First-principles data

| crystal | symmetry | system | functional | result |
|---|---|---|---|---|
| Zr<sub>5</sub>AgIn<sub>2</sub> | No. 65 | - | DFT (r2SCAN) | average volume per atom 21.8 Å3/atom |
| Na<sub>8</sub>TiAs<sub>4</sub> | No. 227 | interstitial H | the study of a defect (r²SCAN, against HSE06's band edges) | formation energy of H_i⁺ at the VBM 0.59 eV; E<sub>f</sub>(defect) at E<sub>F</sub> = (E<sub>V</sub> + E<sub>C</sub>)/2 for the most favorable chemical potentials 0.95 eV |
| (011) Ni<sub>7</sub>RhAs<sub>7</sub>Se<sub>8</sub>S surface | No. 1 | spin polarization neglected | DFT (r2SCAN) | surface energy γ 0.48 J/m^2 |
| LiSrAlN2 | P21/c | - | DFT (r2SCAN) | bulk elastic modulus 89 GPa |